Computed values

Task: estimate the GGA-PBEsol result for ordered YSn0.5Ge0.5 (Amm2) (superlattice, 1/1 stacking).
Answer: formation enthalpy -0.88 eV per atom

Task: estimate the GGA-PBEsol result for SrIrO3 (strontium iridium oxide) (Cmcm) (remark: doubtful).
Answer: formation enthalpy -1.73 eV per atom

Q: What does vdW-DF2 give for ordered Mg0.75Zn0.25S (P-43m)?
A: The formation enthalpy is -1.57 eV per atom.

Q: What does r²SCAN give for WB2 (tungsten diboride) (R-3m)?
A: The formation enthalpy is -0.33 eV per atom.